{"compound": "β-Si3N4", "space_group": "P63/m", "system": "interstitial Au, charge 0, spin 1/2, about C3h symmetry, nucleus: Si with 4 N at 1.73 to 1.77 Å, 2.7 Å from the atom with the most spin, mean of 3 alike", "method": "HSE", "remark": "the isotropic part lacks core polarization", "weakest principal silicon-29 hyperfine coupling [MHz]": 2.13, "²⁹Si A-tensor principal component of second-largest magnitude [MHz]": 3.92, "²⁹Si A-tensor eigenvalue of greatest magnitude [MHz]": 4.15}
{"compound": "oxygen vacancy (V_O) in amorphous indium gallium oxide with In:Ga = 2:1", "system": "180-atom cell, configuration 2, Fermi energy at the conduction band edge, ½O2 reference", "method": "HSE", "remark": "a learned potential made the glass; not checked against measurements", "E_form (q = +2, most stable site) [eV]": 1.66, "E_form (q = 0, most stable site) [eV]": 2.66}
{"compound": "In-Zn-O in the amorphous phase (In:Zn at. ratio 1:1)", "system": "O atom (bonded to 3 In and 1 Zn; 2.67 Å from the defect) at an O vacancy holding two H (charge +2; as one H on metal and a hydroxyl; the missing O was bonded to 3 In and 1 Zn; nearest metals Zn at 1.9 Å, In at 2.2 Å, In at 2.2 Å, In at 2.7 Å and Zn at 3.3 Å)", "method": "LAK on r²SCAN geometries", "remark": "such values missed their lab check; a learned potential made the glass; the structure isn't a minimum in HSE06; the sign means little, as η is near 1", "C_Q (e²qQ/h) of ¹⁷O [MHz]": 2.49}
{"compound": "Ti-substituted Pca2₁ HfO2, 12.5% of cation sites", "system": "(111) film, εxx = εyy = +2%, single SQS cell (Hf28Ti4O64)", "method": "HSE06 on r²SCAN+rVV10 geometries", "remark": "not checked against measurements", "calculated energy band gap (counting any defect levels) [eV]": 4.6}
{"compound": "Co atom at the [1-210]-axis symmetric tilt grain boundary on the (10-12) plane of hcp Ru", "system": "Γ = 1/0.69 atoms/nm²", "method": "r²SCAN", "remark": "only its sign was checked against measurements", "Δ(2γ_int) per solute atom in the Rice-Wang model, solute in the as-cleaved position (negative = embrittling) [eV]": 0.12, "change in the Griffith work of interfacial separation due to the solute (solute left at the site where cleavage finds it) [J/m^2]": 0.03}
{"compound": "HfCp(NMe2)3 adsorbed on bare Ir(111)", "system": "molecularly adsorbed at 0.98 per nm²", "method": "vdW-DF2", "shortest Hf_ads–Ir_surf bond distance [Å]": 2.94}
{"compound": "Te-substituted Pca2₁ HfO2, 12.5% of cation sites", "system": "no applied stress, Hf28Te4O64 quasirandom supercell (one configuration), homogeneous reversal via polar-spacer layer interchange", "method": "r²SCAN", "remark": "the same calculation in r2SCAN+rVV10 missed its lab check; real films switch at far lower fields", "intrinsic coercive field from the maximum slope of the switching path, forward [MV/cm]": 14.9, "intrinsic coercive field from the maximum slope of the switching path, backward [MV/cm]": 13.4}
{"compound": "hydroxylated m-ZrO2(-111) with 4.5 bridging OH/nm²", "system": "H2O adsorbed on a full inhibitor layer of (dimethylamino)trimethylsilane (bound by SiMe3(NMe2) + H* → SiC3H9* + C2H7N; 3.0 per nm²), 1.33 nm² surface unit cell", "method": "transition-state theory on rev-vdW-DF2//r²SCAN+rVV10", "remark": "r2SCAN+rVV10 missed its lab check on layers' densities and losses", "Arrhenius activation energy of molecular desorption at 250 °C [eV]": 0.59, "log10 of the rate coefficient for molecular desorption in s⁻¹ at 150 °C": 9.6, "log10 of the rate coefficient for molecular desorption in s⁻¹ at 250 °C": 11.0, "log10 of the rate coefficient for molecular desorption in s⁻¹ at 350 °C": 11.9, "log10 of the rate coefficient for molecular desorption in s⁻¹ at 450 °C": 12.5}
{"compound": "a-Si2N2O surface with 1.7 NH2 nm⁻², 3.4 OH nm⁻² and 3.4 NH nm⁻²", "system": "reaction O-H* + Ru(tmm)(CO)3 → O-Ru(CO)3(tmm·H)* (Ru(tmm)(CO)3 = tricarbonyl(trimethylenemethane)ruthenium) at a full inhibitor layer of (dimethylamino)trimethylsilane (bound by SiMe3(NMe2) + H* → SiC3H9* + C2H7N; 2.5 per nm²), less one molecule per cell,, 1.18 nm² periodic slab, gas held at 10 Pa", "method": "transition-state theory on optB88-vdW//r²SCAN+rVV10", "remark": "not checked against measurements; its edge-sharing tetrahedra may be unusually reactive; one patch of a glass that a learned potential made; the product can fall back, so it assumes a further step that takes 1 s; the slab has a lower form; with estimated vibrations", "log10 of the net rate per site in s⁻¹ at 150 °C, ignoring competing reactions": -19.6, "log10 of the net rate per site in s⁻¹ at 250 °C, ignoring competing reactions": -18.5, "log10 of the net rate per site in s⁻¹ at 350 °C, ignoring competing reactions": -17.8}
{"compound": "clean TiN(100) surface", "system": "surface Ti atom (bonded to 5 N, and to F of the adsorbate; 0.2 Å above the adsorbate-free surface's top heavy atom; one of 3 alike) beside reacted ClF3 (split into Cl (on Ti) and 3 × F (on Ti)), adsorbed at a surface density of 0.86 × 10¹⁴ per cm²", "method": "PBEsol ΔSCF on r²SCAN+rVV10 geometries", "remark": "its lab check passed, but had no case like this; other products may be lower", "Ti 2p3/2 binding energy shift relative to the substrate peak [eV]": 0.88}
{"compound": "interstitial Rb in a-SiCN:H with 39 at.% H", "system": "total cell charge +1, mean over cells of the lowest-energy site", "method": "r²SCAN", "remark": "the glass is a bond-switching model", "Bader charge of Rb [e]": 0.89, "net magnetic moment (spin) [μB]": 0}
{"compound": "single gas-phase pair of neutral Ne and Au atoms", "system": "zero of energy at infinitely separated atoms, lowest electronic state obtained", "method": "scalar-relativistic CCSD(T)", "remark": "not checked against measurements", "potential energy of interaction with the atoms 0.3 Å apart [eV]": 4854.0, "potential energy of interaction with the atoms 0.35 Å apart [eV]": 3258.7, "potential energy of interaction with the atoms 0.4 Å apart [eV]": 2277.7, "potential energy of interaction with the atoms 0.45 Å apart [eV]": 1634.2, "potential energy of interaction with the atoms 0.5 Å apart [eV]": 1190.9, "potential energy of interaction with the atoms 0.6 Å apart [eV]": 658.7}
{"compound": "Cu2O(100) with 5.6 bridging OH/nm² (model of native copper oxide)", "system": "reaction O-H* + RuO4 → O* and (RuO4·H)*, 1.43 nm² surface unit cell", "method": "r²SCAN+rVV10", "remark": "not checked against measurements; its electronic state is in doubt", "reaction energy before product desorption, relative to the separated reactants [eV]": -1.76}
{"compound": "initially bare AlN(10-10), after adsorbing 9.7 HCl per nm²", "system": "reaction HCl(g) → HCl(surface, split or whole), 0.93 nm² cell", "method": "RPBE//r²SCAN+rVV10", "remark": "not checked against measurements; a rebuilt layer, which a real surface needn't reach", "avg. reaction energy, zero to current coverage [eV]": -1.71, "interval-averaged reaction energy (coverage from 6.5/nm² to the current coverage) [eV]": -0.10}
{"compound": "clean α-Al2O3(0001) surface", "system": "ligand transfer O* + Hhfac → O-H* + hfac*, which hands hfac to a top Al atom (originally bonded to 3 O), surface unit cell of 1.37 nm²", "method": "r²SCAN+rVV10", "remark": "the saddle covers only a later part of the step; the saddle may be that of another motion", "O-Al separation at the saddle point (bond formed in the reaction) [Å]": 2.13, "H-O separation at the saddle point (bond formed in the reaction) [Å]": 0.99, "interatomic H-O distance in the activated complex (bond cleaved by the reaction) [Å]": 1.68, "lower bound for the TS imaginary mode (magnitude) [1/cm]": 99}
{"compound": "Ge-H oxidation of Ge(GeH3)2F-H (Ge cluster model) by CH3COOOH(aq)", "system": "3 additional explicit water molecules, 1 M etchant, stepwise oxidation", "method": "LC-ωPBE-D3(BJ)/SMD//B3LYP-D4", "remark": "this method missed its lab check", "Gibbs free energy of the reactant complex relative to the separated reactants at 25 °C [kJ/mol]": 23.2, "Gibbs free energy of the intermediate (adduct) relative to the separated reactants at 25 °C [kJ/mol]": 23.1, "Gibbs energy of the second transition state relative to the separated reactants (Ge-O forms, H-O forms, Ge-H breaks, Ge-O breaks and O-O breaks, 25 °C) [kJ/mol]": 147.1, "free energy of the product complex with respect to the isolated reactants at 25 °C [kJ/mol]": -366.0}